{"formula": "TlHBr", "sg": "Immm, #71", "xc": "HISS", "calculated band gap [eV]": 3.59}
{"formula": "AlB₃AsSb₃", "sg": "Pmm2, #25", "xc": "HSE06", "remark": "without LO-TO splitting", "top optical phonon [cm⁻¹]": 623}
{"formula": "Al7As5Sb2", "sg": "R3m", "case": "at 3 GPa", "xc": "HSE06", "change in volume [%]": -3.952}
{"formula": "ordered SnS₀.₂₅Te₀.₇₅", "sg": "C2/m, #12", "case": "on the lattice of Pb4STe3", "xc": "HSE06", "calculated band gap [eV]": 0.41}
{"formula": "KTlSe2", "sg": "I4/mcm", "xc": "PBEsol", "energy of formation [eV per atom]": -0.64}
{"formula": "In₄P₃N", "sg": "Cm, #8", "xc": "r²SCAN+D4", "volume [Å³ per atom]": 22.7}
{"formula": "Au₂InGaS₄", "sg": "I-4, #82", "xc": "HSE06", "mean electron mass [electron masses]": 0.10}
{"formula": "Zr₄PdAg₃", "sg": "P4/mmm, #123", "xc": "HSE12s", "calculated band gap [eV]": 0.00}
{"formula": "Ag₃InGa₂Te₆", "sg": "C2, #5", "xc": "r²SCAN+D3(BJ)-ATM", "energy of formation [eV per atom]": -0.30}
{"formula": "GaAlN2", "sg": "P4/nmm", "case": "at 4 GPa", "xc": "HSE06+BSE", "refractive index at 589 nm with excitons": 2.458}
{"formula": "KNa₂LaI₆", "sg": "R3, #146", "case": "+1.5% biaxial strain in the (0001) plane", "xc": "r²SCAN+D3(BJ)", "volume [Å³ per atom]": 42.7}
{"formula": "LaZrN2", "sg": "R-3m", "xc": "r2SCAN", "energy of formation [eV per atom]": -1.77}